At the HSE06 level, the (100) face of CoNi<sub>3</sub>Al<sub>3</sub> (space group No. 44) (4.0 Å thick layer) (remark: doubtful: the cells may be in different spin or electronic states, so their differences needn't come from the stated change) shows a total magnetic moment per atom of 0.4 Bohr magnetons per atom.
According to r2SCAN, a V<sub>As</sub><sup>×</sup> center (site 1 of 2) in Y<sub>4</sub>As<sub>3</sub>Te (space group No. 194) (48-atom supercell) has an electronic DOS in a window of about ±0.4 eV centered on the Fermi energy of 0.299 states/eV per atom.
At the HSE06 level, the (100) face of Mg<sub>3</sub>Rh<sub>2</sub>Zn<sub>4</sub> (space group No. 12) (12.5 Å thick layer) shows an electronic DOS in a window of about ±0.2 eV centered on the Fermi energy of 0.257 states/eV per atom.
According to r2SCAN, the (101) face of Ca<sub>2</sub>Rh (space group No. 140) (11.5 Å thick layer) has a work function Φ of 2.9 eV.